When a Si vacancy near the interface of HfO2/SiO2 on Si(001) (3.0 Å into the Si from interface 1, the upper (001) face of Si against SiO2) is calculated with r2SCAN meta-GGA (remark: one site in one model; a nearby site is lower; a lower state of another sort isn't counted; the same calculation in HSE06 missed its lab check), the thermodynamic charge-state transition energy (+1/0) from the top of the silicon valence band is 0.05 eV, the thermodynamic charge-state transition energy (0/-1) from the top of the silicon valence band is 0.35 eV and the thermodynamic charge-state transition energy (-1/-2) from the top of the silicon valence band is 0.68 eV. When a Si vacancy near the interface of Si3N4 on Si(001) (3.8 Å into the Si from interface 1) is calculated with TASK (remark: one site in one model; the defect moves or rebonds away from this site; includes a wider rearrangement of the stack; the carrier is trapped on other atoms nearby; its rebonding leaves an atom further out short of a bond; the same calculation in HSE06 missed its lab check), the thermodynamic charge-state transition energy (0/-1) from the top of the silicon valence band is 0.49 eV.